Computed values

At the DFT-PBEsol level, tetragonal CaFe₂Si₂ in I4/mmm (uniaxial strain ε = -1% along [100]) shows a magnetic moment of 0.29 μB per atom.
At the DFT-PBEsol level, monoclinic MoPt₂S₆ in C2/m shows a magnetic moment of 0.20 μB per atom.
At the DFT-PBEsol level, tetragonal MgNiO₂ in I4₁/amd ((001) in-plane biaxial strain of +1%) (remark: not the ground state) shows a magnetic moment of 0.44 μB per atom.
According to rVV10, orthorhombic As₂FeO in Pmc2₁ (uniaxial strain ε = -2.4% along [100]) has a magnetic moment of 0.00 μB per atom.
According to LDA+SOC, MnPt5 in Cmmm has a magnetic moment of 0.72 μB per atom.
According to r2SCAN+rVV10, CaMnCr4Se8 in F-43m (-1% uniaxial strain along [111]) has a magnetic moment of 1.21 μB per atom.
According to WC, VMnIrNi in Pmmm (-1% uniaxial strain along [100]) (remark: doubtful) has a magnetic moment of 0.43 μB per atom.
According to DFT (r2SCAN), orthorhombic Ba₂Ge₃Mn₄Pb in Amm2 (remark: doubtful: it relaxed to a cell whose proportions differ from the given one's by over 8%) has a magnetic moment of 1.60 μB per atom.
At the DFT (LDA) level, tetragonal Al₃Co₂Mg in P4/mmm (in the MgRu₂Al₃ lattice) shows a magnetic moment of 0.11 μB per atom.
According to optB86b-vdW, γ′-AlNi₃ (uniaxial strain ε = +2% along [001]) has a magnetic moment of 0.18 μB per atom. As measured, unstrained AlNi3 (Pm-3m) has a saturation moment per atom of 0.0563 μB (magnetization measurement).
At the r2SCAN+SOC level, L12 FePt₃ in Pm3̄m ((001) in-plane biaxial strain of -1.6%) (remark: not the ground state) shows a magnetic moment of 1.15 μB per atom. In experiments on unstrained FePt3 (disordered fcc, Fm-3m), the saturation moment per atom is 1 μB (disordered by cold working, low temperature).
At the DFT-PBEsol level, paramontroseite O₂V ((001) in-plane biaxial strain of -1%) shows a magnetic moment of 0.33 μB per atom.
According to BEEF-vdW, Fr2MoCuI6 in Fm-3m (at 0.5 GPa) (remark: not the ground state) has a magnetic moment of 0.30 μB per atom.
At the MS2 level, hexagonal Cd₂Ti in P6/mmm shows a magnetic moment of 0.27 μB per atom.
According to DFT (r2SCAN), tetragonal Co₂Sb₂VW in P4̄m2 has a magnetic moment of 0.50 μB per atom.
At the hybrid DFT (HSE06) level, τ-AlMn (uniaxial strain ε = +0.5% along [100]) shows a magnetic moment of 1.84 μB per atom.